Computed values

Formula	Space group	Case	Functional	Remark	Result	experimental value
W2NbMoGe2Si6	Pm, no. 6	-	PBEsol	-	volume per atom 14.0 Å³ per atom	-
BiAlO3	C2/m, no. 12	(100) surface, 11.8 Å film	revTPSS	-	ionization energy 5.91 eV	-
In4TeSSe2	Cm, no. 8	-	r²SCAN+D3(BJ)	-	directionally averaged hole effective mass (harmonic mean) 0.183 m_0	-
NbTi3O8	Cmmm, no. 65	N substitutional on O (N_O) (site 2 of 3), 6.25% N	LAK	-	electronic density of states near the Fermi level (within about 0.4 eV) 0.411 states/eV per atom	-
rhombohedral graphite (C)	-	two-dimensional crystal, 4 layers	vdW-DF	doubtful	E_vac − E_F 4.45 eV	C (graphene): work function = 4.5 eV (monolayer, undoped)
ordered W0.5Mo0.5Se2	Pmmn, no. 59	two-dimensional crystal, 1 layer	PET-OMAD-S+D3(BJ) (machine-learned potential)	-	formation energy from the elements -0.47 eV per atom	-
Fe2Co6NiSi3	P-3m1, no. 164	-	PBEsol	-	electronic density of states near the Fermi level (within about 0.4 eV) 0.862 states/eV per atom; spin polarization near E_F -44.29 %; maximum local spin moment 2.733 μ_B	-
CrB-type YbSi	Cmcm	neutral Yb vacancy, 32-atom cell, Yb-rich	PET-OMat-S (machine-learned potential)	-	ΔE_f 3.12 eV	-